DFT results

O2 on a single tungsten adlayer on the (0001) face of rhenium with 1/4 of a monolayer of chemisorbed oxygen
functional: the mean of r2SCAN and BEEF-vdW
Ea for O2 dissociation: 0.00 eV
ΔE for dissociative adsorption of O2: -8.07 eV
work function before O2 adsorption: 5.11 eV

oxygen on Os(0001) at -3% strain
functional: PET-MAD (a learned potential)
O chemisorption energy at 1/4 ML: -3.15 eV
E_ads(O) from 1/4 to 1/2 ML: -2.92 eV
ΔE_ads(O, 1/2 → 1 ML): -2.24 eV
perpendicular O vibrational frequency at 1/4 ML: 541 cm⁻¹

Ga_Ge at the a-Ti0.50(Si,Ge)0.50/Si0.5Ge0.5 contact (plane 4, site 4, 2 Ge + 2 Si neighbours, sample 1)
functional: PET-MAD (a learned potential, unrelaxed)
segregation energy relative to the bulk: -0.0782 eV

Se for Si in plane 1 (site 4, with 3 Ti and 2 Si as neighbours) at a contact of amorphous Ti0.50Si0.50 on Si, wide sample 4
functional: r2SCAN meta-GGA
dopant-induced volume change: 7.18 Å³
residual energy (dopant removed): 0.00030 eV
size of the volume change retained after the dopant is taken out: 0.016 Å³

oxygen on the (0001) face of rhenium subjected to +4.2% strain
functional: PET-MAD (a learned potential)
O chemisorption energy at 1/4 ML: -5.22 eV
E_ads(O) from 1/4 to 1/2 ML: -4.96 eV
ΔE_ads(O, 1/2 → 1 ML): -4.04 eV
perpendicular O vibrational frequency at 1/4 ML: 519 cm⁻¹

Mo Σ5(310) GB with interstitial C (site 1) and substitutional C (compressed site)
functional: r2SCAN meta-GGA
E_seg per defect: -1.65 eV
specific grain-boundary energy: -1.53 J m⁻²
excess free volume: 0.995 Å

B hopping along Si⁰-Si³⁺-O at a Si(110)/SiO2 interface, model A (entry 34: Si-Si 2.42 Å, Si-O-Si 143°) at -1.2% strain
functional: HSE06 hybrid DFT
E_f (relative to the atom in c-Si): 1.56 eV
reaction energy of the hop: 0.989 eV
migration energy: 1.88 eV

Tl migration along the O-Si⁴⁺-O path at a rough Si(001)/SiO2 interface (around site 20, Si-O-Si angles 142° and 172°)
functional: PET-MAD (a learned potential)
E_f (relative to the atom in c-Si): -2.19 eV
migration energy: 5.34 eV

B for Si in plane 3 (site 1, with 2 Ge and 2 Si as neighbours) at a contact of amorphous Ti0.62(Si,Ge)0.38 on Si0.5Ge0.5, sample 1
functional: r2SCAN (VASP, relaxed)
segregation energy relative to the bulk: -0.093 eV
ΦBn shift: 0.444 eV
dopant-induced volume change: -12.0 Å³

Σ13(134) Rh grain boundary with F at interstitial site 2
functional: PET-MAD (a learned potential)
E_seg per defect: -2.01 eV
specific grain-boundary energy: 0.547 J m⁻²
excess free volume: 0.530 Å

F-decorated (11-23) grain boundary of Ru (interstitial site no. 2)
functional: PET-MAD (a learned potential)
E_seg per defect: -1.88 eV
specific grain-boundary energy: 0.531 J m⁻²
excess free volume: 0.505 Å

sample 21 of an amorphous Ti0.50(Si,Ge)0.50 contact to Si0.5Ge0.5 with C inserted in a void within the film (site 2, without neighbours)
functional: r2SCAN (VASP, relaxed)
segregation energy relative to the bulk: -0.645 eV
ΦBn shift: 0.074 eV
dopant-induced volume change: 5.63 Å³

a Σ11(113) grain boundary in Cu with S for its tight atom, in a 2-fold cell
functional: PET-MAD (a learned potential)
E_seg per defect: 0.0428 eV
specific grain-boundary energy: 0.379 J m⁻²
excess free volume: 0.824 Å

Σ3(111) grain boundary in Cu, second form, with C in hole 1 and its roomy atom taken out and O for its tight atom, in a 4-fold cell
functional: r2SCAN (our DFT code, on a learned potential's structure, mesh ang: 32)
E_seg per defect: -0.403 eV
specific grain-boundary energy: 0.0524 J m⁻²

interfacial Si hop via Si⁰-Si³⁺-O in -5.0%-strained Si(110)/SiO2 (model C, entry #53, 2.36 Å Si-Si bond, 141° Si-O-Si angle)
functional: PET-MAD (a learned potential)
E_f (relative to the atom in c-Si): 3.91 eV
migration energy: 1.17 eV

a Σ9(221) grain boundary in Mo
functional: r2SCAN (our DFT code, relaxing)
specific grain-boundary energy: 2.27 J m⁻²
excess free volume: 0.263 Å
area-specific resistance: 0.8835 fΩ m²

a (21-30) grain boundary in Ru with C for its tight atom
functional: PET-MAD (a learned potential)
E_seg per defect: -0.345 eV
excess free volume: 0.306 Å

Sb dopant occupying Si site 2 in plane 1 of an amorphous Ni0.50Si0.50 contact to Si (2 Ni and 3 Si nearest neighbors, sample 4)
functional: r2SCAN (VASP, relaxed)
segregation energy relative to the bulk: -0.647 eV
ΦBn shift: -0.244 eV
dopant-induced volume change: 8.74 Å³

B substituting for Si in plane 5 (site 1, 4 Si neighbors) at the a-Ti0.50Si0.50/Si interface, sample 2
functional: a tunnelling model on r2SCAN (VASP, relaxed)
log base 10 of the area-specific contact resistance in Ω cm²: -9.33

substitutional In on Si site 4 (6 Ti and 2 Si neighbors) in the film of the amorphous Ti0.50Si0.50/Si contact (sample 15)
functional: a tunnelling model on HSE06+SOC
log base 10 of the area-specific contact resistance in Ω cm²: -8.39

Si atom jump along Si(1+)–Ge–O (Ge replacing Si(1+), entry 16, d(Si–Si) = 2.30 Å, θ(Si–O–Si) = 135°) in Si(111)/SiO2 interface model A
functional: r2SCAN (CP2K, on a learned potential's structure)
E_f (relative to the atom in c-Si): 0.912 eV
reaction energy of the hop: 0.249 eV

Cu Σ7(123) GB with one vacancy at the expanded site and one at the compressed site
functional: PET-MAD (a learned potential)
E_seg per defect: -1.18 eV
specific grain-boundary energy: 0.927 J m⁻²
excess free volume: 0.249 Å

Sn_Si at the a-Ti0.50Si0.50/Si contact (plane 4, site 6, 4 Si neighbours, wide sample 6)
functional: a tunnelling model on r2SCAN (VASP, relaxed)
log base 10 of the area-specific contact resistance in Ω cm²: -9.16

Cu Σ5(210) GB with interstitial C (site 2) and substitutional S (large-volume site)
functional: r2SCAN (our DFT code, relaxing)
E_seg per defect: -0.389 eV
specific grain-boundary energy: 0.131 J m⁻²
excess free volume: 2.03 Å
area-specific resistance: 0.8332 fΩ m²

O on V–Cu–V(110) under -4.95% strain
functional: r2SCAN (VASP)
O chemisorption energy at 1/4 ML: -5.15 eV
E_ads(O) from 1/4 to 1/2 ML: -4.11 eV
ΔE_ads(O, 1/2 → 1 ML): -3.25 eV

a Σ5(210) grain boundary in Co with C in hole 1 and P for its tight atom, in a 2-fold cell
functional: PET-OMATPES (a learned potential, grain ang: 16, relaxed ang: 11)
E_seg per defect: -0.819 eV
specific grain-boundary energy: 0.565 J m⁻²
excess free volume: 0.651 Å

amorphous Ti0.33(Si,Ge)0.67 contact on Si0.5Ge0.5 (sample 4) with the Ge atom at site 4 of layer 3 (coordinated to 1 Ti, 1 Ge and 3 Si) replaced by Al
functional: r2SCAN (VASP, relaxed)
segregation energy relative to the bulk: -0.544 eV
ΦBn shift: 0.501 eV
dopant-induced volume change: 1.37 Å³

H3Sn–I bond insertion by SnH(CH3)
functional: ωB97M-V (Psi4)
dissociation energy of the complex back to reactants: 41.43 kJ/mol
ΔE‡ for insertion: -10.73 kJ/mol
product energy relative to separated reactants: -140.68 kJ/mol

Σ19(116) Cu grain boundary with C at interstitial sites 1 and 3 and at the loose substitutional site
functional: LDA (VASP, on a learned potential's structure)
E_seg per defect: -1.11 eV

Sn for Si in plane 5 (site 3, with 4 Si as neighbours) at a contact of amorphous Co0.50Si0.50 on Si, sample 2
functional: PET-MAD (a learned potential, unrelaxed)
segregation energy relative to the bulk: -0.0834 eV

oxygen on a monolayer of Re on Pt(111) at -2% strain
functional: PET-MAD (a learned potential)
O chemisorption energy at 1/4 ML: -4.38 eV
E_ads(O) from 1/4 to 1/2 ML: -4.16 eV
ΔE_ads(O, 1/2 → 1 ML): -3.78 eV
perpendicular O vibrational frequency at 1/4 ML: 498 cm⁻¹

O* on the Au(111)-supported Ag monolayer
functional: the mean of r2SCAN and BEEF-vdW
O chemisorption energy at 1/4 ML: -0.447 eV
E_ads(O) from 1/4 to 1/2 ML: 0.542 eV
ΔE_ads(O, 1/2 → 1 ML): 1.53 eV
Δφ(θ = 1/4 ML): 1.15 eV
perpendicular O vibrational frequency at 1/4 ML: 378 cm⁻¹
energy of interchanging the first and second layers of the O-covered surface: 0.026 eV per atom